Calculated properties

Pd3Ag (R-3m) by r²SCAN+SOC -> density of states within about 0.4 eV of the Fermi level 0.907 states/eV per atom